Simulation summary

We ran DFT-HSE06 on a germanium(110)/copper indium diselenide (110) heterostructure (remark: this method missed its lab check) and found that its electron barrier from CuInSe₂ into Ge is 0.70 eV. Measurements on the interface of Ge with CuInSe2 find a conduction band offset of 0.25 eV (Ge's edge is the higher, amorphous Ge on fractured CuInSe2, staggered gaps, photoemission). We ran r²SCAN+rVV10 with dielectric-dependent hybrid r²SCAN band edges on an indium phosphide (110)/indium arsenide (110) heterostructure (remark: this method missed its lab check) and found that its electron barrier from InAs into InP is 0.77 eV. Experimentally, the interface of InP with InAs has a conduction band offset of 0.5 eV (InP's edge is the higher).